Computed values

When monoclinic Sr3Al2P4 in C2/c is calculated with r2SCAN, on the structure from HSE06, the high-frequency dielectric constant calculated with r2SCAN is 7.29.

We ran HSE06 on triclinic CuSnF6 in P-1 and found that its calculated minimum direct energy gap is 4.57 eV.

When HgInAlTe4 in I-4 is calculated with r²SCAN, the crystal density is 5.88 g/cm^3, the energy relative to competing phases is -2 meV/atom and the cohesive energy is 2.67 eV/atom.

We ran r2SCAN+U on triclinic Ag5Mn4O10 in P1 and found that its highest magnetic moment on any atom is 3.28 Bohr magnetons, its saturation magnetization is 0.65 T and its E(lowest non-FM order) − E(FM) is 23 meV per magnetic atom.

We ran GGA-PBE on monoclinic Ca2Pt2Ge in C2/c and found that its atomic volume is 22 Å^3/atom.

We ran r2SCAN+rVV10 on tetragonal Be5CP2 in I-4m2 and found that its crystal density is 2.35 g/cm^3, its energy relative to competing phases is 140 meV/atom and its cohesive energy is 4.46 eV/atom.

We ran r²SCAN on KBe2H5 in P321 and found that its atomic volume is 11 Å^3/atom.

We ran r2SCAN+rVV10 on trigonal ordered Mg0.5Hg0.5I in P-3m1 and found that its magnetic moment per atom is 0.0 μB per atom.

We ran GGA-PBE on orthorhombic ScNi2Al5 in Immm and found that its atomic volume is 16 Å^3/atom.

When ZnFeCrO4 spinel in Imma is calculated with r2SCAN+U, the magnetic moment per atom is 0.3 μB per atom.

We ran r2SCAN+rVV10 on monoclinic trirubidium hydrogen diselenate in C2/c and found that its crystal density is 3.90 g/cm^3, its energy relative to competing phases is -8 meV/atom and its cohesive energy is 3.78 eV/atom.

When triclinic manganese chloride in P-1 is calculated with GGA-PBE, the calculated band gap E_g is 2.1 eV.